Computed values

Crystal & Symmetry & Functional & Result \\
\hline
In$_{3}$O$_{6}$Y & R$\bar{3}$, #148 & r²SCAN & E$_{f}$ -2.3 eV/atom \\
Ga$_{2}$HfS$_{6}$Zn & P$\bar{3}$1m, #162 & r2SCAN+rVV10 & E$_{f}$ -0.9 eV/atom \\
Mn$_{13}$Pd$_{7}$Zn & C2, #5 & r²SCAN & net spin moment 0.0 μ_B/atom \\
Al$_{2}$O$_{5}$Zr & P$\bar{1}$, #2 & AFQMC on cohesion (with the RPA's size correction) & AFQMC atomization energy per atom 6.81 eV/atom; fraction of the cohesive energy due to electron correlation 29 % \\
silicon disulfide(100) surface & P2$_{1}$/c, #14 & r2SCAN+rVV10 & valence band maximum below the vacuum level 6.8 eV \\
CuO$_{5}$Zr$_{2}$ & C2, #5 & r²SCAN & mean atomic volume 11 Å³ per atom \\
B$_{2}$Ir$_{3}$Pa & P6/mmm, #191 & GGA-PBEsol & net spin moment 0.0 μ_B/atom \\
Ga2CrTe4 & P-3m1 & r2SCAN+rVV10 & mean atomic volume 29 Å³ per atom \\
CaHfSe$_{6}$Y$_{2}$ & Cmcm, #63 & r²SCAN & net spin moment 0.0 μ_B/atom \\
Cu$_{2}$NiPd$_{3}$ & P4/mmm, #123 & r²SCAN & E$_{f}$ -0.1 eV/atom \\
Au$_{3}$Ni$_{2}$Y & Cm, #8 & r²SCAN & D$_{calc}$ 13.38 g/cm³; energy relative to the most stable decomposition products 43 meV atom⁻¹; cohesive energy per atom 4.41 eV/atom; density of states at the Fermi level 0.31 per eV per atom \\
CIn & P$\bar{3}$, #147 & r2SCAN+rVV10 & mean atomic volume 18 Å³ per atom \\